Computed values

When Fe2TiO4 (ulvöspinel, Fd-3m) is measured, the saturation moment per atom is 0.029 μB (in a saturating field, approximate; weak net moment of a nominal antiferromagnet). Within r2SCAN+U, iron orthotitanate (P2/c) is found to have a magnetization M of 0.0 μB/atom.